Calculated properties

compound & space group & system & theory & remark & result \\
\hline
reaction Cu(P(CH3)3)(acac)* → Cu(acac)* + P(CH3)3* on Al-terminated θ-CuAl2(001) precovered with 1.6 acac per nm² & - & 1.83 nm² cell, acac: acetylacetonate & RPBE//rev-vdW-DF2 & the saddle has no imaginary mode on a rigid slab; the surface itself rearranges; any barrier to entering the layer is left out & transition-state energy relative to the gas-phase reactant -0.02 eV \\
Mo2C & Pbcn & Y on Mo's site, rich limits set by the pure elements or spontaneous vacancies, ignoring other compounds & PBEsol on r²SCAN geometries & not checked against measurements & dissolution energy of Y from bulk Y (Mo-rich) 0.71 eV; dissolution energy of Y from bulk Y (C-rich) 0.41 eV \\
monoclinic hafnium oxide & - & pair made of strontium at the hafnium position and the oxygen vacancy, 3-coordinate O site, mean O–Hf bond length 2.08 Å, spin-only moments 0 μB (charge 0) and 1 μB (charge -1) & r2SCAN meta-GGA & the host also self-traps holes; such barriers missed their lab check, and real ones can be far lower & classical barrier to hole trapping by the defect in charge state -1, from configuration-coordinate curves 1.42 eV; Marcus hole-capture barrier, q = -1 1.06 eV \\
bare TiN(100) & - & Cl atom (bonded to Mo) of intact adsorbed MoOCl4, coverage 0.86 per nm² & r²SCAN ΔSCF on r²SCAN+rVV10 geometries & not checked against measurements; partly dissociated, with a bond stretched by over 18%; may be in another magnetic state; a charge-transfer final state, so the main line may lie higher; may include a change of magnetic state & Cl 2p3/2 binding energy shift relative to Cl bonded to Mo in gas-phase MoOCl$_{4}$ (work function of the adsorbate-free surface added) -6.25 eV; electronic relaxation part of the work-function-corrected chlorine 2p3/2 XPS shift vs. Cl attached to Mo in MoOCl$_{4}$ vapour (Φ of the adsorbate-free surface added) -2.45 eV \\
a-InGaZnO$_{4}$ (6.9 OH/nm²) & - & band of the bend of OH bonded to Ga (the higher in wavenumber of 2 such; one mode per cell) at the reacting site before the step O-ZrCl3* + H2O → O-ZrCl2(OH)* + HCl (earlier: ZrCl4 binds at O-H and loses Cl as HCl), cell covering 1.2 square nanometres & r²SCAN+rVV10 & such values missed their lab check in r2SCAN+rVV10; one small patch, and a learned potential made the glass; other bonds also changed, which the equation doesn't show & harmonic normal-mode frequency 1004 cm^-1; harmonic frequency of the deuterated isotopologue (D replacing H) 742 cm^-1 \\
acid-promoted Hf-O bond hydrolysis of Hf(OH)$_{3}$-OSi(OH)$_{3}$ by H$_{3}$O⁺ in aqueous solution (cluster model of Hf silicate) & - & hydrolysis in 1 M etchant with 3 extra explicit solvent waters & PBE0-D3(BJ)/SMD//B3LYP-D4 & this method missed its lab check; the metal has fewer neighbors than in many solids, so may react far more easily than its film; the metal may hold too few waters; ωB97M-V's barriers on metals are below measured ones; forms with a further bridge, which can be much lower, were left out & ΔG‡(25 °C, largest rise from reactants or any earlier minimum) 59.3 kJ/mol; lg(k/s⁻¹) per bond from Eyring theory at 25 °C and c(etchant) = 1 mol/L 2.4 \\
a-InGaZnO (In:Ga:Zn = 2:3:1) & - & O atom (bonded to 2 In, 1 Ga and 1 Zn; 3.06 Å from the defect) at an O vacancy with one H 2.9 Å away (charge -1; as H on metal; the missing O was bonded to 2 In and 2 Ga; the metals nearest to the vacant site are Zn at 0.9 Å, In at 2.2 Å, In at 2.4 Å, Ga at 2.6 Å and Zn at 3.4 Å) & r2SCAN meta-GGA & such values missed their lab check; a learned potential made the glass; metals trap two of the electrons, and in HSE06 such forms are almost never as stable as charge +1 & ¹⁷O C_Q 2.85 MHz; EFG tensor asymmetry 0.61 \\
H transfer from adsorbed CH$_{3}$CH$_{2}$I to the surface, leaving adsorbed CH$_{3}$CHI, on Rh(111) already bearing 1.9 MeCp ligands per square nanometer & - & 1.57 nm² of surface per periodic cell & RPBE//rev-vdW-DF2 & any barrier to entering the layer is left out; only an estimate, as no saddle converged; further bonds break past the saddle; the top lies below the separated reactants or products & transition-state energy relative to the gas-phase reactant 0.87 eV \\
breakdown of Ti(CH$_{3}$)Cl$_{2}$ already adsorbed on Si/Ti-terminated Ti$_{5}$Si$_{3}$(0001) into TiCl$_{2}$* and CH$_{3}$* & - & - & RPBE//rev-vdW-DF2 & this method puts whole depositions too far uphill; the program warned about an electronic state & ΔE$_{r}$ (each adsorbed species calculated separately) -0.50 eV \\
reaction Ti(CH3CH(CH3)O)2* → Ti(CH3CH(CH3)O)(CH3C(CH3)O)* + H* on Si/Ti-terminated C54-TiSi2(131) (axes a < b < c) & - & - & rev-vdW-DF2 & the barrier may be too low, as DFT didn't follow the whole path & d(C–H) at the transition state for the bond being cleaved 1.65 angstrom; rigid-slab imaginary frequency at the first-order saddle point, given as a positive number 761 cm^-1; net charge on the adsorbate at the saddle point (Bader partitioning) -0.22 e; ZPE correction to E$_{a}$,fwd -0.18 eV \\
bixbyite scandium oxide & - & bromine at the oxygen position & HSE06 hybrid DFT & - & nearest-neighbour Br–Sc distance, charge state +1 2.42 angstrom; bromine displacement from the lattice site in the +1 charge state 0.36 angstrom; nearest-neighbour Br–Sc distance, charge state 0 2.42 angstrom; bromine displacement from the lattice site in the 0 charge state 0.37 angstrom; nearest-neighbour Br–Sc distance, charge state -1 2.43 angstrom; bromine displacement from the lattice site in the -1 charge state 0.35 angstrom \\
cubic gallium arsenide & - & pair made of an arsenic-on-gallium antisite and a gallium-on-arsenic antisite, charge -1, spin 1/2, about C3v symmetry, nucleus: As with 4 Ga at 2.45 to 2.46 Å, 3.93 Å from the atom with the most spin, mean of 6 alike & r²SCAN on HSE06 geometries & this charge is never the stable one; rough, as it's sensitive to the k-mesh & quadrupole coupling constant e²qQ/h of ⁷⁵As 5.92 MHz \\